- aqueous conversion of [In(C3H3O4)(H2O)5]²⁺ (octahedral, singlet, ligand bound by 1 carboxyl O, protonated at carboxyl O) to [In(C3H3O4)(H2O)5]²⁺ (pentagonal bipyramidal, singlet, ligand bound by 2 carboxyl O, protonated at carboxyl O), ligand, in any protonation state: malonate: PBE0-D3(BJ)/SMD//B3LYP-D4 with no outer waters (remark: not checked against measurements) standard Gibbs energy change at 25 °C 15.1 kJ/mol
- aqueous conversion of [Y(H2PO4)(H2O)7]²⁺ (dodecahedral, singlet, ligand bound by 1 phosphoryl O, protonated at phosphoryl O ×2) to [Y(H2PO4)(H2O)8]²⁺ (capped square antiprismatic, singlet, ligand bound by 1 phosphoryl O, protonated at phosphoryl O ×2), balanced by liquid water; ligand, in any protonation state: phosphate: ωB97M-V/SMD//B3LYP-D4 with 12 explicit outer waters and a learned potential's vibrations (remark: not checked against measurements; unsure by about 10 kJ/mol) standard Gibbs energy change at 25 °C 16.0 kJ/mol
- aqueous conversion of [GeCl(H2O)2]⁺ (trigonal pyramidal, singlet) to [GeCl(H2O)4]⁺ (square pyramidal, singlet), balancing H2O in the liquid state: r²SCAN-D4/SMD//B3LYP-D4 with no outer waters (remark: not checked against measurements) standard Gibbs energy change at 25 °C 19.2 kJ/mol
- aqueous conversion of [Si(C3H2O4)2(OH)(H2O)]⁻ (octahedral, singlet, ligand bound by 4 carboxyl O) to [Si(C3H2O4)2(OH)]⁻ (trigonal bipyramidal, singlet, ligand bound by 4 carboxyl O), balanced by liquid water; ligand, in any protonation state: malonate: ωB97M-V/SMD//B3LYP-D4 with no outer waters (remark: not checked against measurements) standard Gibbs energy change at 25 °C -8.2 kJ/mol
- aqueous conversion of [Al(NO3)(OH)(H2O)4]⁺ (octahedral, singlet, ligand bound by 1 O) to [Al(NO3)(OH)(H2O)3]⁺ (octahedral, singlet, ligand bound by 2 O), balanced by liquid water; ligand, in any protonation state: nitrate: PBE0-D3(BJ)/SMD//B3LYP-D4 with no outer waters (remark: not checked against measurements) standard Gibbs energy change at 25 °C 10.1 kJ/mol
- aqueous conversion of [Ru(C2H7O7P2)(H2O)5]²⁺ (octahedral, doublet, ligand bound by 1 phosphoryl O, protonated at alcohol O and phosphoryl O ×3) to [Ru(C2H7O7P2)(H2O)4]²⁺ (octahedral, doublet, ligand bound by 1 alcohol OH and 1 phosphoryl O, protonated at coordinated alcohol O and phosphoryl O ×3), balanced by liquid water; ligand, in any protonation state: 1-hydroxyethane-1,1-diphosphonate: PBE0-D3(BJ)/SMD//B3LYP-D4 with no outer waters (remark: not checked against measurements) standard Gibbs energy change at 25 °C 9.8 kJ/mol
- the aqueous conversion of [Sr(SO4)(H2O)7] (dodecahedral, singlet, ligand bound by 1 sulfuryl O) to [Sr(SO4)(H2O)5] (pentagonal bipyramidal, singlet, ligand bound by 2 sulfuryl O), balanced by liquid water; ligand, in any protonation state: sulfate: PBE0-D3(BJ)/SMD//B3LYP-D4 with no outer waters (remark: not checked against measurements) standard Gibbs energy change at 25 °C 1.5 kJ/mol
- aqueous conversion of [Ti(C6H4O2)(OH)3(H2O)]⁻ (distorted octahedral, singlet, ligand bound by 2 phenolic O) to [Ti(C6H4O2)(OH)3]⁻ (trigonal bipyramidal, singlet, ligand bound by 2 phenolic O), balanced by liquid water; ligand, in any protonation state: catecholate: PBE0-D3(BJ)/SMD//B3LYP-D4 with no outer waters (remark: not checked against measurements) standard Gibbs energy change at 25 °C -10.0 kJ/mol
- the aqueous conversion of [Hf(SO4)2(H2O)4] (dodecahedral, singlet, ligand bound by 4 sulfuryl O) to [Hf(SO4)2(H2O)6] (square antiprismatic, singlet, ligand bound by 2 sulfuryl O), balanced by liquid water; ligand, in any protonation state: sulfate: PBE0-D3(BJ)/SMD//B3LYP-D4 with no outer waters (remark: not checked against measurements) standard Gibbs energy change at 25 °C 19.6 kJ/mol
- aqueous conversion of [Cu(C6H6NO6)(H2O)]²⁻ (roughly tetrahedral, singlet, ligand bound by 1 amine N and 2 carboxyl O) to [Cu(C6H6NO6)]²⁻ (tetrahedral, singlet, ligand bound by 1 amine N and 3 carboxyl O), balanced by liquid water; ligand, in any protonation state: nitrilotriacetate: r²SCAN-D4/SMD//B3LYP-D4 with no outer waters (remark: not checked against measurements) standard Gibbs energy change at 25 °C 5.9 kJ/mol
- aqueous conversion of [YF2(H2O)6]⁺ (dodecahedral, singlet) to [YF2(H2O)5]⁺ (pentagonal bipyramidal, singlet), balancing H2O in the liquid state: ωB97M-V/SMD//B3LYP-D4 with no outer waters (remark: not checked against measurements) standard Gibbs energy change at 25 °C 0.6 kJ/mol
- aqueous conversion of [CeF4(H2O)4] (dodecahedral, singlet) to [CeF4(H2O)2] (octahedral, singlet), balancing H2O in the liquid state: ωB97M-V/SMD//B3LYP-D4 with 12 explicit outer waters and a learned potential's vibrations (remark: not checked against measurements; unsure by about 10 kJ/mol) standard Gibbs energy change at 25 °C 36.0 kJ/mol